gallium nitride by LDA -> shear modulus (Hill average) 111.4 GPa, Young's modulus (Hill average) 281.6 GPa, elastic constant C11 360.3 GPa, elastic constant C12 135.4 GPa, elastic constant C13 98.76 GPa [measured: shear modulus = 118 GPa, Young's modulus = 305 GPa (hexagonal, Voigt average of measured single-crystal stiffnesses), C11 = 390 GPa (wurtzite), C12 = 145 GPa (wurtzite, single crystal, bulk), C13 = 110 GPa (wurtzite, 298 K)]
YGa2N3 (Immm) by GGA-PBEsol -> shear modulus (Hill average) 79.72 GPa, Young's modulus (Hill average) 209.8 GPa, Poisson's ratio (Hill average) 0.316, longitudinal speed of sound in a polycrystal 6.655 km/s, transverse speed of sound in a polycrystal 3.454 km/s
1T-tin diselenide (P-3m1) by LDA -> shear modulus (Hill average) 20.67 GPa, Young's modulus (Hill average) 53.29 GPa, elastic constant C11 109.3 GPa, elastic constant C12 32.34 GPa, elastic constant C13 27.27 GPa, elastic constant C33 38.56 GPa
W3Ni (Pm-3m) by PET-OMat-S (machine-learned potential) -> shear modulus (Hill average) 62.99 GPa, Young's modulus (Hill average) 175.9 GPa, elastic constant C11 300.9 GPa, elastic constant C12 273.0 GPa, elastic constant C44 149.6 GPa, Poisson's ratio (Hill average) 0.396
ordered Y3Sc0.5Al0.5N4 (C2/m) by SevenNet-0 (machine-learned potential) -> shear modulus (Hill average) 81.81 GPa, Young's modulus (Hill average) 209.9 GPa
cubic BiGaO3 by MACE-MPA-0+D3(BJ) (machine-learned potential) -> shear modulus (Hill average) 84.87 GPa, Young's modulus (Hill average) 221.9 GPa, elastic constant C11 285.0 GPa, elastic constant C12 145.7 GPa, elastic constant C44 96.86 GPa, Poisson's ratio (Hill average) 0.307
Mn3Fe3Sn2 (P-6m2) by MACE-MPA-0 (machine-learned potential) -> shear modulus (Hill average) 43.75 GPa, Young's modulus (Hill average) 109.4 GPa, elastic constant C11 149.6 GPa, elastic constant C12 63.59 GPa, elastic constant C13 28.99 GPa, elastic constant C33 125.4 GPa
palladium by PET-MAD-S 1.6 (machine-learned potential) -> shear modulus (Hill average) 39.28 GPa, Young's modulus (Hill average) 109.6 GPa, elastic constant C11 199.1 GPa, elastic constant C12 161.8 GPa, elastic constant C44 64.27 GPa, Poisson's ratio (Hill average) 0.395 [measured: shear modulus = 43 GPa (polycrystal, 298 K, coarse-grained, ultrasonic), Young's modulus = 117 GPa (cold worked), C11 = 226.2 GPa (280 K), C12 = 176.04 GPa (single crystal, 300 K), C44 = 71.2 GPa (fcc, 0 K), Poisson's ratio = 0.39 (fcc, 298 K, annealed)]